First-principles data

According to r2SCAN, the (110) antiphase boundary in ZnSe in F4̄3m, No. 216 (after sliding sideways from the ideal structure, with 10×10²⁰ free electrons per cm³) has a normal displacement across the fault (positive for expansion) of 0.281 Å.
At the r2SCAN level, the (0001) I1 intrinsic stacking fault in InN in P6₃mc, No. 186 (with 2×10²⁰ free holes per cm³) shows a normal displacement across the fault (positive for expansion) of 0.021 Å.
At the r2SCAN level, an intrinsic fault in the stacking of the (111) planes of a random zincblende GaAs₀.₇₅Sb₀.₂₅ alloy (without segregation) shows an excess volume of the fault per unit area of 0.034 Å.
At the r2SCAN level, the coherent twin boundary on (111) in SiC in F-43m (a rotation twin, under 2% tensile biaxial strain in the plane) shows a normal displacement across the fault (positive for expansion) of 0.008 Å and a fault-induced potential step ΔV (electron potential energy), crossing towards the cation face of 0.146 eV.
According to r2SCAN, the antiphase boundary on (110) in GaP in F-43m (after sliding sideways from the ideal structure, under 3% compressive strain along the plane's normal, counting the work against that constant stress) has a normal displacement across the fault (positive for expansion) of 0.018 Å.
At the r2SCAN level, the I1 stacking fault on (0001) in AlN in P63mc (with 2×10²⁰ free holes per cm³) shows a normal displacement across the fault (positive for expansion) of 0.035 Å.
According to r2SCAN, the coherent twin interface on the (111) plane in Al in Fm3̄m, No. 225 (under 2% tensile biaxial strain in the plane) (remark: rough) has a normal displacement across the fault (positive for expansion) of 0.03 Å.
At the r2SCAN level, the T2-type planar fault (I3) lying on (0001) in Os in P6₃/mmc, No. 194 (remark: rough) shows a normal displacement across the fault (positive for expansion) of 0.08 Å.
At the r2SCAN level, the inversion domain boundary of the type IDB* on (10-10) in BN in P63mc shows a normal displacement across the fault (positive for expansion) of 0.026 Å.
According to r2SCAN, the coherent twin boundary through the cations on (111) in TiN in Fm-3m (remark: rough) has a normal displacement across the fault (positive for expansion) of 0.09 Å.
According to r2SCAN, the (111) lamella of four hexagonal-stacked layers in ZnS in F4̄3m, No. 216 (both faces together) has a normal displacement across the fault (positive for expansion) of 0.037 Å and a fault-induced potential step ΔV (electron potential energy), crossing towards the cation face of 0.044 eV.
According to r2SCAN, the generalized stacking fault at half of the 1/6[112̄] displacement on (111) in a random fcc Au₀.₉₁₇Sn₀.₀₈₃ alloy (without segregation) (remark: rough) has an excess volume of the fault per unit area of 0.09 Å.
According to r2SCAN, the midpoint of the slip by 1/3[1-100] on (0001) in a random hcp Ru0.833Ta0.167 alloy (without segregation) (remark: rough) has an excess volume of the fault per unit area of 0.08 Å.
According to r2SCAN, the coherent twin interface on the (112) plane in V in Im3̄m, No. 229 (after sliding sideways from the ideal structure, under 2% compressive biaxial strain in the plane) (remark: rough) has a normal displacement across the fault (positive for expansion) of 0.02 Å.
At the r2SCAN level, the three-layer (111) twin lamella in GaSb in F4̄3m, No. 216 (both faces together) shows a normal displacement across the fault (positive for expansion) of 0.025 Å and a fault-induced potential step ΔV (electron potential energy), crossing towards the cation face of -0.017 eV.
According to r2SCAN, the antiphase boundary on (110) in NiAl in Pm-3m (with a shift of 1/2[1-11], after sliding sideways from the ideal structure, under 2% compressive biaxial strain in the plane) (remark: rough) has a normal displacement across the fault (positive for expansion) of 0.09 Å.
According to r2SCAN, the generalized stacking fault at half of the 1/6[112̄] displacement on (111) in a random fcc Ir₀.₇₅Rh₀.₂₅ alloy (without segregation) (remark: rough) has an excess volume of the fault per unit area of 0.07 Å.
At the r2SCAN level, the antiphase boundary on (110) in ZnTe in F-43m (with 10×10²⁰ free electrons per cm³) shows a normal displacement across the fault (positive for expansion) of 0.207 Å.
According to r2SCAN, a random substitutional bcc W₀.₇₅Re₀.₂₅ alloy at the midpoint of the (110) GSFE curve for slip vector 1/2[11̄1] (without segregation) (remark: rough) has an excess volume of the fault per unit area of 0.16 Å.
According to r2SCAN, the (0001) I2 intrinsic stacking fault in Zr in P6₃/mmc, No. 194 (under 3% compressive strain along the plane's normal, counting the work against that constant stress) (remark: rough) has a normal displacement across the fault (positive for expansion) of 0.03 Å.
At the r2SCAN level, the coherent twin boundary on (111) in Cu in Fm-3m (under 3% tensile strain along the plane's normal, counting the work against that constant stress) (remark: rough) shows a normal displacement across the fault (positive for expansion) of 0.00 Å.
At the r2SCAN level, the intrinsic SF on (111) in AlSb in F4̄3m, No. 216 (with 2×10²⁰ free electrons per cm³) shows a normal displacement across the fault (positive for expansion) of 0.027 Å.
According to r2SCAN, the intrinsic stacking fault on (111) in a random zinc-blende ZnSe0.5Te0.5 alloy (without segregation) has an excess volume of the fault per unit area of 0.028 Å.
At the r2SCAN level, the (111) CTB centred on an anion layer in TaC in Fm3̄m, No. 225 (remark: rough) shows a normal displacement across the fault (positive for expansion) of 0.16 Å.
At the r2SCAN level, the half-displacement state of (0001)-plane slip along 1/3[11̄00] in random hcp Ti₀.₈₃₃Al₀.₁₆₇ (without segregation) (remark: this method probably overstates the magnetism; rough) shows an excess volume of the fault per unit area of 0.09 Å.
According to r2SCAN, the coherent twin boundary on (112) in Ta in Im-3m (after sliding sideways from the ideal structure, under 3% tensile strain along the plane's normal, counting the work against that constant stress) (remark: rough) has a normal displacement across the fault (positive for expansion) of 0.05 Å.
According to r2SCAN, the (110) antiphase boundary in InSb in F4̄3m, No. 216 (after sliding sideways from the ideal structure, under 3% tensile strain along the plane's normal, counting the work against that constant stress) has a normal displacement across the fault (positive for expansion) of 0.036 Å.
According to r2SCAN, the midpoint of the slip by 1/2[1-11] on (110) in a random bcc W0.917Ti0.083 alloy (without segregation) (remark: rough) has an excess volume of the fault per unit area of 0.18 Å.
At the r2SCAN level, the (112) antiphase boundary in GaN in F4̄3m, No. 216 (after sliding sideways from the ideal structure, mean of two inequivalent boundaries) shows a normal displacement across the fault (positive for expansion) of 0.23 Å.
According to r2SCAN, the (110) antiphase boundary in CdTe in F4̄3m, No. 216 (after sliding sideways from the ideal structure, with 10×10²⁰ free holes per cm³) has a normal displacement across the fault (positive for expansion) of 0.058 Å.
At the r2SCAN level, an intrinsic fault in the stacking of the (111) planes of a random zincblende Cd₀.₅Hg₀.₅Te alloy (without segregation) shows an excess volume of the fault per unit area of 0.021 Å.
According to r2SCAN, the (0001) I2 intrinsic stacking fault in Ti in P6₃/mmc, No. 194 (under 2% tensile biaxial strain in the plane) (remark: rough) has a normal displacement across the fault (positive for expansion) of 0.10 Å.